Simulation summary

Crystal; Symmetry; Case; Theory; EA [eV]
ZrMgN2 (101) surface; I41/amd; 16.0 Å film; TM; 3.11
PdLi2I6; P-31m; two-dimensional crystal, 2 layers; HSE06+D3; 5.19
BiY2SbO8 (010) surface; Cmmm; 10.8 Å film; DFT (LDA); 6.81
Na2RbH3 (100) surface; Immm; 7.6 Å film; hybrid DFT (HSE06); 0.94